1. amorphous HfO2 with 6.7 OH per nm², C atom (in C2H5Zn; bonded to 3 H and C) of the adsorbed product of the step O-H* + ZnEt2 → O-ZnEt* + C2H6, coverage 0.84 per nm²: r²SCAN on r²SCAN+rVV10 geometries (remark: one small patch, and a learned potential made the glass; the product may have lower forms) ground-state Bader charge of C -0.01 e, net Bader charge of the core-ionized carbon atom, core-hole charge included -1.11 e, ΔN_Bader of the adsorbate (core-hole state minus ground state, overestimates charge transfer) 0.12